Simulation summary

Q: What does GGA-PBEsol give for TaNiAl2 (space group I4/mmm) (at 3 gigapascals)?
A: The change in volume is -1.829 %.

Q: What does MACE-MPA-0 (machine-learned potential) give for BaCaSn2O6 (space group Pm) (remark: without LO-TO splitting)?
A: The highest zone-center phonon frequency is 713 cm-1.